ScTaInC in P3m1, ordering with P3m1 symmetry, 33% of pairs unlike / SevenNet-l3i5 (machine-learned potential) / transverse speed of sound in a polycrystal 2.625 km/s / elastic Debye temperature 340.5 K
ordered MoS0.25SeTe0.75 in P3m1, biaxially strained by +3% in the (0001) plane / PBE+D3(BJ) / strain normal to the (0001) plane -1.261 %